Calculations on W-site Be in tungstenite (WS2) [P6_3/mmc, No. 194] with DD-RSH-CAM yield a nearest-neighbor Be-S distance (charge state 0) of 2.02 Å, a displacement of Be from the lattice site in charge state 0 of 0.82 Å, a nearest-neighbor Be-S distance (charge state -1) of 2.02 Å and a displacement of Be from the lattice site in charge state -1 of 0.79 Å.